Computed values

Crystal  Symmetry  System  Method  Remark  Formation energy per atom [eV per atom]
Cd2SeTe  P3m1  -  PBEsol  -  -0.5
Ca2ScMnBi4  P-4m2  -  PET-OMat-S (machine-learned potential)  -  -0.4
TiNb3Si2C6  P3m1  -  PBEsol  doubtful: it includes the strain energy of another functional's geometry  0.0
In4GaAlN6  P3m1  -  PW91  doubtful: it includes the strain energy of another functional's geometry  -0.2
GeC11  P-6m2  -  LDA  doubtful: it includes the strain energy of another functional's geometry  0.9
MnFeNi2  Pmmm  -  PBEsol  -  0.0
Ti3Co3SnSi2  P-62m  -  PBEsol  -  -0.7
WPCl  P-6m2  -  PBE+D3(BJ)  -  0.0
HfZrN  Cmmm  -  vdW-DF-cx  doubtful: it includes the strain energy of another functional's geometry  -1.5
K2LiLuCl6  R-3m  -  r2SCAN+rVV10  doubtful: it includes the strain energy of another functional's geometry  -2.4
PtNi5Ge2Si4  Pm  -  PBEsol  -  -0.5
Ag2HgSiO4  Pc  -  SevenNet-l3i5 (machine-learned potential)  -  -1.1
CrB-type CuZr  -  -  PBEsol  -  -0.1
Pd6Si2Ge  P-62c  -  PW91  doubtful: it includes the strain energy of another functional's geometry  -0.6
Ti2NbN3  C2/m  -  MACE-MPA-0 (machine-learned potential)  -  -1.5
CuInSSe  P3m1  -  PBE+D3(BJ)  -  -0.4
HfSi2N4  P21/m  -  PET-OMAD-S (machine-learned potential)  -  -1.3
6H-GeC  P63mc  initial space group P63mc  r2SCAN  -  0.3
K3P  P63/mmc  -  r2SCAN  -  -0.3
MoFeB  P-62m  -  MACE-MPA-0 (machine-learned potential)  -  -0.3
TiPdSi2  Pmn21  -  PBEsol  -  -0.6
Ti3VC2N2  R-3m  -  PET-OMAD-S (machine-learned potential)  -  -1.4
RhCuAl4  P4/mmm  -  LDA  doubtful: it includes the strain energy of another functional's geometry  -0.4
NbTe2  P63/mmc  -  PET-OMAD-S (machine-learned potential)  doubtful: it includes the strain energy of another functional's geometry  -0.5
RuNiSi4  R-3m  -  AM05  -  -0.4
HfZrGe2O8  C2/m  -  PBE  doubtful: it includes the strain energy of another functional's geometry  -2.3
MgZnF4  I41/amd  -  SevenNet-0 (machine-learned potential)  -  -2.8
LaZnSbO  P4/nmm  -  PBE  -  -1.8
CaAl2ZrO6  P4/mmm  -  MACE-MPA-0 (machine-learned potential)  -  -3.0
Cs2AgLaCl6  Fm-3m  -  revPBE  doubtful: it includes the strain energy of another functional's geometry  -1.9
W3NbS5Se3  P3m1  -  r2SCAN  doubtful: it includes the strain energy of another functional's geometry  -0.8
HfCo2NiSi4  Pm  -  PBEsol  -  -0.5